At the r²SCAN+rVV10 level, ZnO in the wurtzite structure ((0001) epitaxial film, in-plane biaxial strain 0%) shows a mean Bader charge of Zn of 1.29 e and a mean Bader charge of O of -1.29 e.